DFT results

formula	space group	system	method	remark	result
La5RuTe4	I4/m	(001) slab, 12.8 Å thin film	DFT-r2SCAN	-	DOS near EF (about ±0.2 eV) 0.598 states/eV per atom
Nb7Ru	I4/mmm	(100) surface, 4.6 Å film	HSE12s	-	DOS near EF (about ±0.2 eV) 1.095 states/eV per atom
Ta4Mo	-	(100) film, approx. thickness: 11 Å, orientation: {210} (parent cubic basis)	WC	-	DOS near EF (about ±0.2 eV) 1.022 states/eV per atom
Sr6Rh2Ag	P-31m	-	N12	-	DOS near EF (about ±0.2 eV) 0.569 states/eV per atom
TiIr2	Cmmm	-	optB88-vdW	-	DOS near EF (about ±0.2 eV) 0.612 states/eV per atom
NiCu5	C2/m	(100) slab, 11.3 Å thin film	DFT-r2SCAN	-	DOS near EF (about ±0.2 eV) 0.434 states/eV per atom
FeCo2Al3	P4/mmm	(110) slab, 4.0 Å thin film	GAM	-	DOS near EF (about ±0.2 eV) 1.242 states/eV per atom; spin polarisation near the Fermi level -54.45 %; highest spin moment of any atom 2.516 μB
Hf4CN	I4_1md	(100) slab, 11.3 Å thin film	DFT (LDA)	-	DOS near EF (about ±0.2 eV) 0.667 states/eV per atom
BaRh2B2	I4/mmm	(101) surface, 7.3 Å film	rev-vdW-DF2	doubtful	DOS near EF (about ±0.2 eV) 0.377 states/eV per atom
Ti6Al2C	-	(111) film, ~14 Å thick, indexed on the ordered crystal's axes, outermost Al replaced by Ga	DFT-PBEsol	-	DOS near EF (about ±0.2 eV) 1.296 states/eV per atom; spin polarisation near the Fermi level 17.62 %; highest spin moment of any atom 0.322 μB
YAuIn	P-62m	(10-10) slab, 6.6 Å thin film	DFT (LDA)	doubtful	DOS near EF (about ±0.2 eV) 1.114 states/eV per atom
Mg4Co	C2/c	(001) slab, 7.8 Å thin film	DFT-PBEsol	-	DOS near EF (about ±0.2 eV) 0.604 states/eV per atom; spin polarisation near the Fermi level -6.33 %; highest spin moment of any atom 0.977 μB
Zr4N5	C2/m	(001) slab, 6.8 Å thin film	rMS-RPBEl	-	DOS near EF (about ±0.2 eV) 0.249 states/eV per atom
V3PtN	C2/m	(100) slab, 4.4 Å thin film	DFT-PBEsol	-	DOS near EF (about ±0.2 eV) 0.975 states/eV per atom
ScRhCoIn	F-43m	(110) slab, 6.6 Å thin film	r²SCAN+rVV10	doubtful	DOS near EF (about ±0.2 eV) 0.652 states/eV per atom
Hf4MnRh3	P4/mmm	(110) surface, 9.1 Å film	DFT-HSE06	-	DOS near EF (about ±0.2 eV) 0.380 states/eV per atom
Mo2Ru4CuAl	R-3m	(11-20) surface, 10.6 Å film	DFT-PBEsol	-	DOS near EF (about ±0.2 eV) 0.593 states/eV per atom
Sc3Au2Cu	P4/mmm	-	r²SCAN+SOC	-	DOS near EF (about ±0.2 eV) 0.643 states/eV per atom
ScZnIn2	Cmcm	(001) surface, 5.0 Å film	r²SCAN+rVV10	doubtful	DOS near EF (about ±0.2 eV) 0.666 states/eV per atom
Ca3ZnAl3Sn2	P-62m	(10-10) slab, 12.6 Å thin film	DFT-HSE06	-	DOS near EF (about ±0.2 eV) 0.302 states/eV per atom
VHf3NbC5	-	(010) film, about 9 Å thick (on the ordered crystal's own axes), with W for the outermost Nb	HISS	-	DOS near EF (about ±0.2 eV) 0.203 states/eV per atom
CaRhZn	Pnma	(010) surface, 8.7 Å film	DFT-HSE06	-	DOS near EF (about ±0.2 eV) 0.300 states/eV per atom
ScFeCo2Sb2	Pmn2_1	(100) slab, 8.3 Å thin film	DFT-PBEsol	-	DOS near EF (about ±0.2 eV) 0.605 states/eV per atom; spin polarisation near the Fermi level 4.28 %; highest spin moment of any atom 2.577 μB
ScZr2Zn3	P4/mmm	-	vdW-DF	-	DOS near EF (about ±0.2 eV) 0.795 states/eV per atom
rock-salt RuH	-	(110) slab, 9.8 Å thin film	DFT-HSE06	-	DOS near EF (about ±0.2 eV) 0.568 states/eV per atom
Ti2Pd3	Cmcm	(100) slab, 14.1 Å thin film	DFT-HSE06	-	DOS near EF (about ±0.2 eV) 0.679 states/eV per atom
Ni2B	Pnma	(010) surface, 9.6 Å film	DFT-HSE06	-	DOS near EF (about ±0.2 eV) 0.309 states/eV per atom
ScZr2Zn5	I4/mmm	-	HISS	-	DOS near EF (about ±0.2 eV) 0.368 states/eV per atom
CaLa2As2	P4/mbm	(100) slab, 4.0 Å thin film	DFT-PBEsol	-	DOS near EF (about ±0.2 eV) 1.388 states/eV per atom
Pt8Ag	P-31m	-	rVV10	-	DOS near EF (about ±0.2 eV) 1.477 states/eV per atom
Sc4RhCu2Ga	R-3m	-	DFT-PBEsol	-	DOS near EF (about ±0.2 eV) 0.642 states/eV per atom; G_Hill 46.98 GPa; Young's modulus (Voigt–Reuss–Hill average) 122.9 GPa; C11 174.1 GPa; C12 81.71 GPa; C13 62.66 GPa
Ir2NiO6	P42/mnm	(001) surface, 9.2 Å film	BEEF-vdW	-	DOS near EF (about ±0.2 eV) 0.625 states/eV per atom; spin polarisation near the Fermi level 28.30 %; highest spin moment of any atom 1.077 μB